First-principles data

formula, system, method, remark, result
reaction Ru(CH3)Cp(CO)2* → RuCp(CO)2* + CH3* on Ru(0001) precovered with 1.9 (Cp) per nm², supercell area of 1.59 nm², harmonic transition-state theory on r²SCAN+rVV10//rev-vdW-DF2, "the same calculation in rev-vdW-DF2 missed its lab check on clean surfaces' barriers; may be too fast, as any rise to the separated fragments isn't counted", "log10 of the forward rate constant in s⁻¹ (200 °C) 7.0; log10 of the forward rate constant in s⁻¹ (300 °C) 8.0; log10 of the forward rate constant in s⁻¹ (400 °C) 8.8; log10 of the reaction probability per collision from the gas (300 °C, if the layer doesn't block it) 0.0"
Ru atom inserted into amorphous TiSi2O6, "q = 0, cell-to-cell mean", r2SCAN, a learned potential made the glass; an electronic state is unsure; charge or spin leaves the guest in some cells; a saddle is unconfirmed, Bader charge of Ru (at the transition state of migration) 0.70 e; net spin moment (at the transition state of migration) 2 μB; distance from Ru to its nearest atom (at the transition state of migration) 2.02 Å; strain energy of the glass (at the transition state of migration) 2.53 eV